Ca4Ni4Ge3 in Cmcm, crystal structure from r²SCAN, cell edges a, b, c in order of increasing length; PBEsol; Sharvin conductance per unit area through the (111) plane: 0.489 ×10¹⁵ S/m²
bare (110) face of molybdenum, reaction Ru(EtCp)(dmpd) → Ru(dmpd)* + EtCp* (Ru(EtCp)(dmpd) = (2,4-dimethylpentadienyl)(ethylcyclopentadienyl)ruthenium), A = 1.12 nm² per cell; optB88-vdW//r²SCAN+rVV10 (remark: r2SCAN+rVV10 missed its lab check on barriers; a higher saddle may lie on the way); transition-state energy relative to the separated reactants: -1.64 eV; largest barrier from any local minimum along the path: 2.17 eV